Simulation summary

| Crystal | Case | Functional | Remark | Surface stress fxx (x along the 5.04 Å cell edge, tensile > 0) [N/m] | Surface stress perpendicular to the 5.04 Å cell edge (tensile positive) [N/m] | Magnitude of the shear component of the surface stress along the 5.04 Å axis [N/m] |
|---|---|---|---|---|---|---|
| free-standing (010) slab of polar orthorhombic (Pca21) HfO₂ with 6 cation layers | [001] polar axis, added O coverage of 2 per 26 Å² on each face, bound as peroxide | r2SCAN+rVV10 | not checked against measurements | 2.98 | 4.30 | 0.76 |
| a free-standing (100) film of 6 cation layers cut from polar orthorhombic (Pca21) Hf0.5Zr0.5O2 | polar axis c, Hf and Zr in alternate planes, with 2 H2O taken up on each face per 26 Å² cell | r2SCAN+rVV10 | not checked against measurements | 1.03 | -1.69 | 0.21 |